DFT results

When Sr8V6O19 (Pmmm) is calculated with DFT (r2SCAN), the cell volume per atom is 12.5 A^3/atom.
We ran hybrid DFT (HSE06) on CrGeSbO6 (P-421m) and found that its cell volume per atom is 10.3 A^3/atom.
We ran r²SCAN+rVV10 on Ag3BiTe4 (I-42m) and found that its cell volume per atom is 33.3 A^3/atom.
We ran hybrid DFT (HSE06) on Ag16Ge7SiO24 (P1) and found that its cell volume per atom is 14.6 A^3/atom.